Computed values

DD-PBE0 predicts that F at an interstitial site in amorphous In-Ga-Zn oxide (In:Ga:Zn = 2:1:3 at. ratio) (fluoride site in the -1 state, F bound to 2 Ga (1.89, 2.12 Å), EF at the CB edge, ref. ½F2) (remark: a learned potential made the glass; not checked against measurements; one site in one model) has an energy required to form the defect in charge state -1 of -3.32 eV. rev-vdW-DF2 predicts that the CH3C(O)O/Ir(111) adsorption system (remark: this method missed its lab check) has an E_f [CH4(g)/H2O(g)/H2(g) reference] of 1.37 eV. HSE06 (relaxed in HSE06) gives incorporated water (one molecule, as H2O or two hydroxyls) in low-density InGaZnO4 glass (ρ = 5.53 g·cm⁻³) (at a site beside a void where it rests at charge 0 as two hydroxyls, with O bonded to Zn at 1.92 Å, In at 2.13 Å, and O bonded to Zn at 1.89 Å, Zn at 1.93 Å, Fermi level at the conduction band minimum, against water vapour) (remark: a learned potential made the glass; not checked against measurements, and a related check on crystals missed; without dispersion; one site in one model) an energy required to form the defect in charge state 0 of -0.82 eV. DD-PBE0 gives F at an interstitial site in amorphous In-Ga-Zn oxide (In:Ga:Zn = 3:1:1 at. ratio) (site average, EF at the conduction-band edge, referenced to ½F2) (remark: a learned potential made the glass; not checked against measurements) an energy required to form the defect in charge state -1 of -3.21 eV. rev-vdW-DF2 predicts that Ta(CH3O) adsorbed on the (110) facet of Al3Ta with Al as the terminating layer (remark: this method missed its lab check) has an E_f (vs. Ta(s), CH4(g), H2O(g), H2(g)) of 1.18 eV. RPBE//rev-vdW-DF2 predicts that NbH adsorbed on the (10-12) facet of NbSi2 with Si as the terminating layer (remark: the same calculation in rev-vdW-DF2 missed its lab check; the surface itself rearranges) has a ΔEf vs. Nb(s) and H2(g) of 0.02 eV. optB88-vdW//rev-vdW-DF2 gives O adatom on the Ru(0001) surface with an initial C2H5 areal density of 2.9 nm⁻² (slab area 1.02 × 10⁻¹⁴ cm² per cell) (remark: the same calculation in rev-vdW-DF2 missed its lab check on clean surfaces; the search may have missed a lower arrangement of the layer) a formation energy referenced to gas-phase H2O and H2 of -0.67 eV and a change in adsorbate binding energy from the clean surface (positive = weakened, negative = strengthened) of 0.02 eV. optB88-vdW//rev-vdW-DF2 predicts that CHCHCH on Hf/N-terminated HfN(100) (remark: the same calculation in rev-vdW-DF2 missed its lab check; the program warned about an electronic state) has a formation energy referenced to gas-phase CH4 and H2 of 3.01 eV. r²SCAN+rVV10//rev-vdW-DF2 gives CCN adsorbed on Ru/Si-terminated CsCl-type RuSi(110) (remark: the same calculation in rev-vdW-DF2 missed its lab check) an E_f [CH4(g)/NH3(g)/H2(g) reference] of 5.10 eV. r²SCAN+rVV10//rev-vdW-DF2 predicts that SiClF adsorbed on Si-terminated tetragonal WSi2(112) (remark: the same calculation in rev-vdW-DF2 missed its lab check) has a reaction energy of formation from gaseous HF, SiH4, HCl and H2 of -2.85 eV. rev-vdW-DF2 gives the CH3C(CH2)NC/NiSi(111) adsorption system (Ni/Si-terminated, precovered with 13.0 Si atoms nm⁻²) (slab area 1.16 × 10⁻¹⁴ cm² per cell) (remark: this method missed its lab check on clean surfaces; the surface itself rearranges) an E_f [CH4(g)/NH3(g)/H2(g) reference] of 4.64 eV and a change in adsorbate binding energy from the clean surface (positive = weakened, negative = strengthened) of 0.67 eV. HSE06 (relaxed in HSE06) predicts that interstitial oxygen in amorphous indium gallium oxide (In:Ga = 1:5) (at a site where it rests at charge 0 as a peroxide ion, with O bonded to Ga at 1.85 Å, Ga at 2.34 Å, and O bonded to Ga at 1.96 Å, In at 2.18 Å, Fermi level at the conduction band minimum, against ½O2) (remark: a learned potential made the glass; not checked against measurements, and a related check on crystals missed; one site in one model) has an energy required to form the defect in charge state 0 of 1.09 eV.